Calculated properties

Task: estimate the HSE06 hybrid DFT result for the Zr_Al–S_N complex in aluminum nitride (charge 0, spin 1, about C3v symmetry, nucleus: Al with 4 N at 1.87 to 1.96 Å, 2.76 Å from the atom with the most spin, mean of 3 alike) (remark: the isotropic part lacks core polarization).
Answer: ²⁷Al Fermi contact coupling A_iso 1.30 MHz and ²⁷Al dipolar hyperfine coupling b (A_∥ = a_iso + 2b) 0.64 MHz